DFT results

AlPSSe3 (No. 1) by r2SCAN meta-GGA => GH 15.78 GPa, Hill-averaged Young's modulus 38.70 GPa, Poisson's ratio (Voigt–Reuss–Hill average) 0.226, longitudinal sound speed in the polycrystalline material 3.562 km s⁻¹, isotropic aggregate VS 2.119 km s⁻¹
intermetallic Hf2MoPd (No. 65) by vdW-DF3-opt2 => volume 18 Å³ per atom
intermetallic V3NbRu2 (No. 123) by r2SCAN meta-GGA => ΔEf -0.2 eV/atom
Zr2MoMg (P4/mmm) by r2SCAN meta-GGA => calculated density 6.092 g/cc, average nearest-neighbor distance ⟨dNN⟩ 2.934 Å, lattice constant a 3.440 Å, c 6.972 Å, average Mg-site bond length (14 nearest neighbors) 3.267 Å
Sc2CH2 (P-3m1), -0.5% biaxial strain in the (0001) plane by HSE06 hybrid DFT (remark: without LO-TO splitting) => maximum zone-center phonon frequency (no LO-TO splitting) 1181 1/cm
intermetallic Ti2NiGa (No. 123) by HSE06 hybrid DFT => lowest zone-center optical phonon frequency (negative if imaginary) 121.7 1/cm
Rb2ZnH4 (rubidium zinc hydride) (No. 139) by DFT-LDA => C13 11.53 GPa, C33 38.88 GPa, C44 8.44 GPa, Poisson's ratio (Voigt–Reuss–Hill average) 0.249, longitudinal sound speed in the polycrystalline material 3.415 km s⁻¹, isotropic aggregate VS 1.975 km s⁻¹
intermetallic Ta2Ru3Al (No. 123) by HSE06 hybrid DFT => ΔEf -0.8 eV/atom
CsTlBr2 (cesium thallium bromide) (No. 166) by TASK => calculated minimum direct band gap 5.522 eV
diamond cubic Si (Fd-3m) by DFT (PBEsol) => highest phonon frequency at q = 0 for the cell used in the calculation 508.4 1/cm
intermetallic CaLaPdZn2 (No. 44), +1.2% (100) biaxial strain by HSE06 hybrid DFT => calculated bandgap energy 0.0 eV
intermetallic MgPd5 (No. 65), +2.4% (001) biaxial strain by r2SCAN+SOC => volume 15 Å³ per atom